Simulation summary

| formula | symmetry | theory | remark | result | lab value |
|---|---|---|---|---|---|
| orthorhombic LuSi | Cmcm | BLYP | - | formation energy -0.62 eV/atom | - |
| alpha-MnAs | - | vdW-DF-cx | in its own antiferromagnetic order | net magnetic moment 0.00 μB/atom | saturation moment per atom 1.7 μB (NiAs type, extrapolated to 0 K, magnetization) |